HfCp(NMe2)3 adsorbed on fluorinated bixbyite Y2O3(111), with 3.1 bridging F per nm², coverage 0.52 per nm², intact / rev-vdW-DF2//r²SCAN+rVV10 (remark: not checked against measurements) / adsorption energy (negative if bound): -1.39 eV
amorphous InGaZnO4 capped with amorphous Al2O3, O vacancy with added 2 F (charge 0; 2.4 Å into the amorphous Al2O3 from the interface; nearest its centre are F at 1.8 Å, O at 1.8 Å and Al at 1.8 Å) in a stack / PBEsol on HSE06 geometries (remark: atoms' shifts narrowly missed their lab check; one small model of the interface) / initial-state O 1s binding-energy shift caused by the defect (one atom 1.8 Å from the defect's centre): -0.11 eV / initial-state Al 2p binding-energy shift caused by the defect (one atom 1.8 Å from the defect's centre): 0.32 eV / initial-state O 1s binding-energy shift caused by the defect (one atom 2.0 Å from the defect's centre): -0.20 eV / initial-state Al 2p binding-energy shift caused by the defect (one atom 2.9 Å from the defect's centre): 0.39 eV / initial-state O 1s binding-energy shift caused by the defect (one atom 3.1 Å from the defect's centre): 0.09 eV / initial-state Ga 2p binding-energy shift caused by the defect (one atom 3.1 Å from the defect's centre): 0.34 eV
As substituting for Si at the Σ9 (221)[1-10] symmetric tilt grain boundary in diamond-cubic Si, charge +1, one solute atom per 1.33 nm² / HSE (remark: not checked against measurements; no finite-size charge correction) / segregation energy from a substitutional site in bulk Si (negative if bound) (most stable site): -0.14 eV
the reaction NiCp(NO)* → Ni(Cp)* + NO* on Si-terminated NiSi2(111) precovered with 15.6 Ni per nm², 1.15 nm² cell / harmonic transition-state theory on RPBE//rev-vdW-DF2 (remark: may be too fast, as any rise to the separated fragments isn't counted) / log10 of the forward rate constant in s⁻¹ (200 °C): 4.3 / log10 of the forward rate constant in s⁻¹ (300 °C): 5.8 / log10 of the forward rate constant in s⁻¹ (400 °C): 6.9 / log10 of the reaction probability per collision from the gas (300 °C): -3.8
(CH3)2NNH2* → N(CH3)2* + NH2* on Ru(0001) precovered with 11.8 F atoms/nm², 1.02 nm² cell / r²SCAN+rVV10//rev-vdW-DF2 (remark: the same calculation in rev-vdW-DF2 missed its lab check on clean surfaces' barriers; the barrier may be too high, as the path starts above the reactants' lowest state; any barrier to entering the layer is left out) / energy of the transition state relative to the gas-phase reactant: -0.81 eV
zinc-blende SiGe (F-43m), Ta on Si's site, an ordered alloy, charge -1, spin 1, about Td symmetry, nucleus: Ge with 3 Si at 2.39 Å and 1 Ta at 2.52 Å, 2.52 Å from the atom with the most spin, mean of 4 alike / r²SCAN on HSE06 geometries (remark: the isotropic part lacks core polarization) / isotropic ⁷³Ge hyperfine coupling a: 11.7 MHz / axial ⁷³Ge hyperfine coupling b (A∥ = a + 2b): 0.34 MHz
In monovacancy near the interface of Al2O3-capped, As-terminated In0.5Ga0.5As(001), 8.4 Å into the In0.5Ga0.5As from interface 2, the lower As-terminated (001) face of In0.5Ga0.5As against Al2O3, at a site bonded to 4 As / HISS (remark: one site in one model; a metastable level in HSE06; the defect moves or rebonds away from this site; not converged with the cell's size; the same calculation in HSE06 missed its lab check) / transition level above valence band of In0.5Ga0.5As (+2/+1): 0.05 eV
substitutional Cl on the O site in amorphous In-Ga-O (In:Ga = 1:5), at an O site originally bonded to Ga at 1.89 Å, Ga at 1.93 Å, Ga at 2.06 Å, Ga at 2.28 Å / HSE (remark: a learned potential made the glass; not checked against measurements; one site in one model; includes a lasting rearrangement of the glass; a lower form of another sort isn't counted) / Fermi level, counted upwards from the conduction band minimum, at which the ion takes two electrons and parts into a neutral O vacancy and a distant ion (charge +1): 0.10 eV
a 4-atom Ni cluster on hydroxylated monoclinic HfO2(-111), with 2.3 terminal OH and 2.3 bridging OH per nm², unreacted with the surface / r²SCAN+rVV10 (remark: this method missed its lab check) / energy of the heaped or upright form less the flat-lying form: 0.02 eV
substitutional chlorine impurity (Cl_O) in low-density (5.53 g cm⁻³) amorphous InGaZnO4, charge +1, as a chloride ion, with Cl bonded to Zn at 2.26 Å, In at 2.63 Å, In at 2.83 Å / r²SCAN (remark: a learned potential made the glass; a lower form of another sort isn't counted) / highest harmonic wavenumber of the defect's atoms, with the host held: 312 cm-1 / Bader charge of that Cl: -0.67 e
an O dangling bond (backed by one Si) near the interface of SiO2 on the polar faces of 4H-SiC, 3.3 Å into the amorphous SiO2 from interface 1, the Si face, (0001), of 4H-SiC against SiO2, total charge +1, reaction: among the atoms of O-H + H on an anion, a step that breaks Si-C, O-H and O-H and forms C-H and O-H / HISS (remark: one path at one site in one model; a more direct path may be much lower; an end point may not be fully relaxed; more than one step, with one saddle converged; the same calculation in HSE06 missed its lab check) / energy of the transition state relative to the neutral dangling bond alone, H2 in the gas and a hole at the valence edge of 4H-SiC: -3.26 eV
non-crystalline In–Ga–Zn oxide with [In]:[Ga]:[Zn] = 1:4:1, O atom (bonded to 1 In and 2 Ga; 3.64 Å from the defect) at interstitial H (charge +1; as a hydroxyl; nearest metals Ga at 2.2 Å, Zn at 2.4 Å, Ga at 2.7 Å, In at 2.8 Å and In at 2.9 Å) / r²SCAN (remark: such values missed their lab check; a learned potential made the glass) / quadrupole coupling C_Q of ¹⁷O: -4.87 MHz / field-gradient asymmetry η: 0.58
reaction Ir(EtCp)* + O* → Ir(cyclo[C(CH2CH2)CHCHCHCH])* + OH* on Ir(100) / harmonic transition-state theory on r²SCAN+rVV10//rev-vdW-DF2 (remark: the same calculation in rev-vdW-DF2 missed its lab check on barriers) / log10 of the forward rate constant in s⁻¹ (200 °C, per site at unit coverages): 1.7 / log10 of the forward rate constant in s⁻¹ (300 °C, per site at unit coverages): 3.5 / log10 of the forward rate constant in s⁻¹ (400 °C, per site at unit coverages): 4.7
interstitial H near the interface of non-crystalline SiO2 on β-Ga2O3(-201), 5.9 Å into the amorphous SiO2 from interface 2, bonded to 1 O at charge +1, bonded to 1 Si at charge -1 / HSE (remark: one site in one model; one charge is only metastable; its depth differs with its charge; this method missed its lab check; includes rebonding) / mass-weighted displacement ΔQ between the charge states (+1/0): 4.4 amu^½ Å
Fe cluster with 5 atoms on Pt(111), lowest form found, unreacted with the surface / r²SCAN+rVV10 (remark: this method missed its lab check; includes a change of the slab's own moment; the program warned about an electronic state) / binding energy per atom against isolated adatoms (positive if bound): -0.03 eV / energy to detach one atom as an isolated adatom: 0.05 eV / energy per atom relative to the bulk metal: 0.23 eV / binding energy per atom against free atoms (positive if bound): 4.65 eV / energy to split into adsorbed clusters of 3 and 2 atoms: 0.10 eV
Ga vacancy with added 3 H near the interface of Al2O3 on GaN(0001), 3.4 Å into the GaN from interface 1, the Ga face, (0001), of GaN against Al2O3 / HSE (remark: one site in one model; the defect moves or rebonds away from this site; includes a wider rearrangement of the stack; not checked against measurements) / passivation reaction energy (negative if exothermic) exchanging atoms with H2 molecules (Fermi level at mid-gap of GaN): -6.42 eV
Cu-for-Si substitution at the (114)[1-10] symmetric tilt grain boundary in WSi2 with the C11b structure, one solute atom per 0.82 nm² / GGA-PBEsol (remark: not checked against measurements) / segregation energy from a substitutional site in bulk WSi2 (negative if bound) (most stable site): -0.87 eV
amorphous indium-gallium oxide (1:1 In:Ga), Ga atom (bonded to 4 O at 1.82 to 1.84 Å), defect-free, quenched sample 6 / r²SCAN (remark: such values missed their lab check; a learned potential made the glass) / quadrupole coupling C_Q of ⁷¹Ga: 11.2 MHz / field-gradient asymmetry η: 0.59
amorphous gallium-zinc oxide (1:2 Ga:Zn), O atom (neighbours Ga at 1.87 Å (which has 4 O), Ga at 1.91 Å (4 O), Ga at 2.01 Å (5 O), Zn at 2.37 Å (4 O); 2.94 Å from the defect) at an O vacancy (charge 0; the missing O was bonded to 1 Ga and 2 Zn; nearest metals Ga at 1.5 Å, Zn at 1.5 Å, Zn at 1.9 Å, Ga at 3.0 Å and Zn at 3.3 Å), 1 eV broadening, energy scale calibrated to ZnO's measured peak / r²SCAN with a full core hole (remark: such values missed their lab check; a learned potential made the glass) / onset of the O K-edge absorption (where the cross-section reaches 0.25 Mb): 532.85 eV / centroid of the O K-edge absorption (over 528 to 548 eV): 538.88 eV / peak energy of the O K-edge absorption (1st of 3 peaks): 535.0 eV / peak energy of the O K-edge absorption (2nd of 3 peaks): 537.8 eV / peak energy of the O K-edge absorption (3rd of 3 peaks): 542.7 eV
the reactant complex of the gas-phase ligand exchange Ti(N(CH3)2)4 + AlI3 → Ti(N(CH3)2)3I + Al(N(CH3)2)I2, singlet / ωB97X-D3(BJ) / Ti-N distance (bond that the reaction breaks): 2.14 Å / Ti-N Mayer bond order (bond that the reaction breaks): 0.51 / Al-I distance (bond that the reaction breaks): 2.50 Å / Al-I Mayer bond order (bond that the reaction breaks): 1.05 / Ti-I distance (bond that the reaction forms): 3.94 Å / Ti-I Mayer bond order (bond that the reaction forms): 0.08
thermal ALD of ZrAl3 on Al-terminated D023-ZrAl3(110) from Zr(N(CH3)2)4, then Al(C2H5)3, doses: 10 Pa for 2 s then 100 Pa for 10 s, with 5 s purges / a mean-field microkinetic model on optB88-vdW//rev-vdW-DF2 (worse than guessing on published processes) (remark: this model missed its lab check; growth from the precursor alone may be false; the model has no sink for the precursor's carbon, so any that stays limits growth; saturation is unsure, as dense layers rebuild the surface; no growth of ZrAl3, with solid ZrN favoured; that may be false, as this functional puts deposition too far uphill) / net Al growth per cycle (100 °C): 0.00 atoms/nm² / net Zr growth per cycle (100 °C): 0.00 atoms/nm²
rhombohedral lanthanum aluminium oxide (R-3c), Ca(La)-H(i) complex, charge 0 / r²SCAN (remark: such values missed their lab check, which had only other elements) / initial-state Al 2p binding-energy shift from the perfect crystal (one atom 2.7 Å from the defect's centre): 0.23 eV / initial-state Al 2p binding-energy shift from the perfect crystal (one atom 2.8 Å from the defect's centre): 0.08 eV / initial-state La 3d binding-energy shift from the perfect crystal (one atom 3.2 Å from the defect's centre): -0.04 eV
an O vacancy with added H and OH near the interface of SiO2 on Si(001) (model 3), 0.3 Å into the Si from interface 1 / r²SCAN (remark: one site in one model; a lower structure may be missing; not checked against measurements) / passivation reaction energy (negative if exothermic) exchanging atoms with H2 molecules and O2 molecules (Fermi level at mid-gap of Si): -3.83 eV / passivation reaction energy (negative if exothermic) from H2O (Fermi level at mid-gap of Si): -1.35 eV
thermal ALD of NiAl on Al-terminated NiAl(100) from Ni(iPr-amd)2, then Al(N(CH3)2)3, then H2, doses: 10 Pa for 2 s then 100 Pa for 10 s then 100 Pa for 10 s, with 5 s purges, iPr-amd: N,N'-diisopropylacetamidinate / a mean-field microkinetic model on RPBE//rev-vdW-DF2 (worse than guessing on published processes) (remark: this model missed its lab check; the model has no sink for the precursor's carbon, so any that stays limits growth; no growth of NiAl, with solid C favoured; that may be false, as this functional puts deposition too far uphill) / net Al growth per cycle (100 °C): 0.00 atoms/nm² / net Ni growth per cycle (100 °C): 0.00 atoms/nm² / net Al growth per cycle (200 °C): 0.00 atoms/nm² / net Ni growth per cycle (200 °C): 0.00 atoms/nm²
tetragonal magnesium difluoride, Er(Mg) center / HSE (remark: a lower state may be missing; this method missed its lab check on levels) / zero phonon line (hole capture at charge 0): 8.84 eV / relaxation energy (hole capture at charge 0): 1.44 eV / mean phonon energy (hole capture at charge 0): 56 meV / lower bound on the Huang Rhys factor (hole capture at charge 0): 25.7 / classical barrier to nonradiative capture (hole capture at charge 0): 9.51 eV / emission peak if radiative (hole capture at charge 0): 7.40 eV
P on In's site near the interface of Al2O3 on In-terminated InP(001), 3.0 Å into the InP from interface 1, the upper cation-terminated (001) face of InP against Al2O3, at a site bonded to 4 P, Fermi level at the VBM of InP, against black P and tetragonal In / HISS (remark: one site in one model; includes a wider rearrangement of the stack; not converged with the cell's size; a hybrid's energy for a metal is a doubtful reference; not checked against measurements) / formation energy (charge 0): 2.42 eV
aqueous conversion of [Mo(H3SiO4)(OH)3(H2O)] (trigonal bipyramidal, triplet, ligand bound by 1 O, protonated at O ×3) to [Mo(H3SiO4)(OH)3(H2O)2] (octahedral, triplet, ligand bound by 1 O, protonated at O ×3), balanced by liquid water; ligand, in any protonation state: silicate / PBE0-D3(BJ)/SMD//B3LYP-D4 with no outer waters (remark: not checked against measurements) / standard Gibbs energy change at 25 °C: 7.0 kJ/mol
4H-carborundum (P6_3mc), As(Si)-Be(Si) complex, 4H polytype, charge -1, on the Si site with 4 C at 1.89 to 1.90 Å, atom: Be with 4 C at 1.88 to 1.91 Å, part of the defect / r²SCAN ΔSCF (remark: such values missed their lab check, which had only other elements; functionals differ on Be's initial-state shifts) / initial-state part of the Be 1s shift (relative to Be on Si's site at charge -2): 0.39 eV / final-state (screening) part of the Be 1s shift (relative to Be on Si's site at charge -2): 0.02 eV
amorphous Zr2Al2O7, one Kr atom, at one cell's lowest site, centred 2.4 Å from the nearest atom of the undisturbed glass, closest contact Kr to O 2.73 Å / PBE0-D3(BJ) on r²SCAN+rVV10 geometries (remark: not checked against measurements; a learned potential made the glass; bonds of the glass change) / solution energy (from the free gas, negative if bound): 1.51 eV
antipolar orthorhombic (Pbca) Hf0.5Zr0.5O2 doped with 12.5 cat.% Ce, clamped to the polar phase's (111) plane at -2% biaxial strain, in its own lowest orientation, one quasi-random Hf14Zr14Ce4O64 cell / HSE06 on r²SCAN+rVV10 geometries (remark: not checked against measurements) / calculated band gap (counting any defect levels): 4.09 eV
Ta5N6 (P63/mcm), interstitial O, most stable site, O next to 3 Ta and 4 N / r²SCAN (remark: the real crystal is probably full of vacancies, unlike this ideal one; rough, from a coarse k-mesh) / relaxation volume: 8.4 Å³
am-Ga2O3, Ga atom (bonded to 4 O; 3.80 Å from the defect) (the higher in coupling of 2 such) at interstitial H (charge +1; as a hydroxyl; nearest metals Ga at 2.4 Å, Ga at 2.4 Å, Ga at 2.5 Å, Ga at 2.5 Å and Ga at 2.6 Å) / r²SCAN (remark: such values missed their lab check; a learned potential made the glass) / quadrupole coupling C_Q of ⁷¹Ga: 16.9 MHz / field-gradient asymmetry η: 0.40